First-principles data

r2SCAN+rVV10 gives Ho2K3PmS6 [#12] a distance to the next valence band of 0.00 eV.